Formula & Case & Method & Remark & BE(Ir 4f7/2) relative to the Fermi edge with single-line experimental calibration [eV] & Ir 4f7/2 chemical shift referenced to the substrate's own Ir 4f7/2 line [eV] \\
\hline
Ir(111), with a quarter layer of O in fcc hollows (2×2) & surface Ir atom (bonded to 9 Ir, and to C of the adsorbate; 1.1 Å below the adsorbate-free surface's top heavy atom) beside reacted COS (split into CO (on Ir) and S (on Ir)), coverage 0.98 per nm² & PBEsol ΔSCF on r2SCAN+rVV10 geometries & its lab check passed, but had no case like this; other products may be lower & 60.88 & 0.07 \\